Simulation summary

rhombohedral Cu4AgIr2Ru (R-3m)
functional: SevenNet-0 (machine-learned potential)
lowest optical-branch frequency at the BZ center (negative for an imaginary mode): 60.11 1/cm

Ni2CuAl (P4/mmm)
functional: EAM (force field)
remark: doubtful: it relaxed to a cell whose proportions differ from the given one's by over 8%
lowest optical-branch frequency at the BZ center (negative for an imaginary mode): 155.3 1/cm

Cs2US4 (I4/mmm)
functional: GAM
lowest optical-branch frequency at the BZ center (negative for an imaginary mode): 47.75 1/cm

tetragonal ZnV7 (I4/mmm)
functional: PET-OMat-S (machine-learned potential)
lowest optical-branch frequency at the BZ center (negative for an imaginary mode): 120.0 1/cm

rhombohedral Be3Hg4Se2Te5 (R3m)
functional: PET-OMAD-S (machine-learned potential)
lowest optical-branch frequency at the BZ center (negative for an imaginary mode): 15.32 1/cm

monoclinic C5H7N3O3 (P2_1/c), external pressure of 2 GPa
functional: r2SCAN+D3(BJ)
lowest optical-branch frequency at the BZ center (negative for an imaginary mode): 38.83 1/cm

monoclinic Os3Ba2O8 (C2/m)
functional: PET-OMat-S (machine-learned potential)
lowest optical-branch frequency at the BZ center (negative for an imaginary mode): 88.59 1/cm

tetragonal NiPtCo2Si2 (P-4m2)
functional: DFT-PBEsol
lowest optical-branch frequency at the BZ center (negative for an imaginary mode): 134.7 1/cm